Calculated properties

Q: What does PET-OMat-S (machine-learned potential) give for Cd2ZnS2Se (space group P3m1)?
A: The bulk modulus K is 52 GPa.

Task: estimate the DFT-PBE result for InGa3Al2N6 (space group P-4m2) (-2.25% biaxial strain in the (110) plane) (remark: without LO-TO splitting).
Answer: top zone-centre optical mode 759 cm^-1